Computed values

PET-MAD-S 1.6 (machine-learned potential) run on monoclinic K2HSBr in P21/m, neutral S vacancy, 40-atom cell, from the pure elements finished: ΔE_f = 2.46 eV
PET-MAD-S 1.6 (machine-learned potential) run on monoclinic TiCu9In2 in C2/m, neutral Ti-on-In antisite, 36-atom cell, from the pure elements finished: ΔE_f = -0.50 eV
PBEsol run on cubic MgNbRuAl in F-43m, neutral Al-on-Nb antisite, 32-atom cell, from the pure elements finished: ΔE_f = 0.67 eV
PET-OMAD-S (machine-learned potential) run on hexagonal HfRh6Ge3P in P-6m2, neutral Rh vacancy (11-fold site), 33-atom cell, from the pure elements finished: ΔE_f = 1.40 eV
HSE06 run on hexagonal MgZnO2 in P63mc, neutral Zn vacancy, 32-atom cell, from the pure elements (remark: doubtful: it includes the strain energy of another functional's geometry) finished: ΔE_f = 6.72 eV
HSE06 run on monoclinic In5P4Sb in Cm, neutral Sb-on-In antisite (site 4 of 5), 30-atom cell, from the pure elements (remark: doubtful: it includes the strain energy of another functional's geometry) finished: ΔE_f = 2.24 eV
HSE06 run on orthorhombic copper molybdate (CuMoO4) in Cmcm, neutral interstitial O, 36-atom cell, from the pure elements finished: ΔE_f = 1.61 eV
PBEsol run on Mg2Ir3Zn3 in Amm2, neutral Zn vacancy (12-fold site), 24-atom cell, from the pure elements finished: ΔE_f = 2.79 eV